Calculated properties

At the r2SCAN level, tetragonal Fe6PbGe (P4/mmm) shows a cell volume per atom of 13.5 A^3/atom.